shorted FeCAP made of (001)-oriented Pca21 Hf0.5Zr0.5O2 and (100)-oriented, oxygen-terminated RuO2 electrodes, 8 cation planes thick, ordered alloy, rutile RuO2 strained to fit the film, abrupt single-domain model, polarization counted from cubic fluorite, with 1/2 H added for each outermost cation at its top interface, polarized away from the top interface | r2SCAN+rVV10 (remark: not checked against measurements; sensitive to spin; sensitive to spin in the reference capacitor; the reference film became distorted at an interface) | top-contact Schottky barrier for electrons minus that of the stoichiometric contact -0.61 eV
a shorted capacitor of polar (Pca21) Hf0.5Zr0.5O2 (001) between Mo(110) electrodes, 8 cation planes thick, ordered alloy, bcc Mo strained to fit the film, abrupt single-domain model, polarization counted from cubic fluorite, with 1 O added for each outermost cation at its top interface, polarized toward the top interface | PBEsol on r2SCAN+rVV10 geometries (remark: not checked against measurements) | top-contact Schottky barrier for electrons minus that of the stoichiometric contact 0.07 eV
ferroelectric o-phase (Pca21) ZrO2 (001) layer between two grounded Mo (110) contacts, 8 cation planes thick, bcc Mo strained to fit the film, abrupt single-domain model, polarization counted from cubic fluorite, with 1/2 O removed for each outermost cation at its top interface, polarized toward the top interface | TASK on r2SCAN+rVV10 geometries (remark: not checked against measurements) | top-contact Schottky barrier for electrons minus that of the stoichiometric contact -0.41 eV
a shorted capacitor of polar (Pca21) Hf0.5Zr0.5O2 (001) between Ta-ended TaN(111) electrodes, 8 cation planes thick, ordered alloy, rock-salt TaN strained to fit the film, abrupt single-domain model, polarization counted from cubic fluorite, with 1/2 H added for each outermost cation at its top interface, polarized away from the top interface | r2SCAN+rVV10 (remark: not checked against measurements; an electrode reconstructed in the reference capacitor) | top-contact Schottky barrier for electrons minus that of the stoichiometric contact -0.11 eV